First-principles data

We ran HISS on Ir at the Si position in α-quartz silica (No. 154) (N↑ − N↓ equivalent to 2 μB at q = -1 and 1 μB at q = -2) (remark: from an extrapolated curve; such barriers missed their lab check, and real ones can be far lower) and found that its classical electron-capture energy barrier from the crossing of the configuration-coordinate curves, initial charge -1 is 0.06 eV. When a Ga atom (bonded to 5 O; 3.92 Å from the defect) at an O vacancy holding one H (charge +1; as H on metal; the missing O was bonded to 3 In and 1 Ga; nearest metals Ga at 1.9 Å, In at 2.2 Å, In at 2.4 Å, In at 2.6 Å and Zn at 3.3 Å) in low-density amorphous InGaZnO4 (5.53 g/cm³) is calculated with HSE06 on r2SCAN geometries (remark: such values missed their lab check; a learned potential made the glass; includes a lasting rearrangement of the glass), the C_Q(⁷¹Ga) is 15.1 MHz. We ran RPBE//rev-vdW-DF2 on C6H6 adsorbed on Ru(10-11) (surface cell area 0.93 nm²) (remark: not checked against measurements) and found that its mean adsorption energy per adsorbate at 1.1 per nm² (negative values mean binding) is -0.83 eV, its mean adsorption energy per adsorbate at 2.2 per nm² (negative values mean binding) is -0.40 eV and its mean adsorption energy per adsorbate at 3.2 per nm² (negative values mean binding) is 0.24 eV. When MoF6 on the (110) surface of molybdenum precovered with 10.7 silicon atoms per nm² (surface cell area 1.12 nm²) is calculated with optB88-vdW//rev-vdW-DF2 (remark: the same calculation in rev-vdW-DF2 missed its lab check on clean surfaces; the surface itself rearranges), the adsorption energy E_ads (negative = bound) is -2.09 eV and the adsorption energy relative to that on the clean surface (positive = destabilized) is 0.72 eV. When Ni at the Hf position in monoclinic hafnium oxide (lowest-energy configuration for each charge state) is calculated with DD-r2SCAN (remark: the spin is unsure; the supercell may bias an open shell's anisotropy; not checked against measurements), the biaxial strain coefficient of the formation energy, (001) plane, tensile strain positive, charge state q = 0 is 107 meV/% and the ∂E_form/∂ε for [100] uniaxial loading with free lateral relaxation, tensile strain positive, charge 0 is -11 meV/%.